Calculated properties

Crystal & Space group & Method & Remark & ΔE$_{mix}$ vs. Cmmm Cr$_3$Co$_5$ and Cmmm Mo$_3$Co$_5$ [meV per atom] \\
\hline
intermetallic Cr$_2$MoCo$_5$ & #65 & SCAN+rVV10 & doubtful: it includes the strain energy of another functional's geometry & 85.65 \\